| crystal | symmetry | case | functional | remark | surface energy [J/m2] |
|---|---|---|---|---|---|
| TlAgTe | Pnma | (101) surface | r²SCAN+rVV10 | - | 0.43 |
| Ga₂Al₃BiSb₃As (111) surface | P1 | - | r2SCAN | - | 0.65 |
| LaCu₄P₃ (112) surface | P4/nmm | - | r2SCAN | - | 0.66 |
| Na₄UO₅ (001) surface | I4/m | - | r²SCAN+rVV10 | - | 0.71 |
| tricalcium tungstate (21-34) surface | R-3 | - | r²SCAN+U | - | 1.05 |
| RaZrS₃ (100) surface | Pnma | - | r²SCAN+rVV10 | - | 0.74 |
| 3R-molybdenum disulfide (0001) surface | - | - | r²SCAN+rVV10 | - | 0.19 |
| Ca3Si2O4(CN2)3 | P-31m | (10-11) surface | r2SCAN | may be polar | 0.69 |